Calculated properties

r2SCAN+rVV10 gives C2H10Li2N2O8S2 (No. 15) an average Bader volume per Li atom of 3.0 Å³, an average Bader volume per C atom of 8.1 Å³, an average Bader volume per O atom of 16.1 Å³, an average Bader volume per N atom of 11.9 Å³, an average Bader volume per H atom of 3.7 Å³ and an average Bader volume per S atom of 3.5 Å³.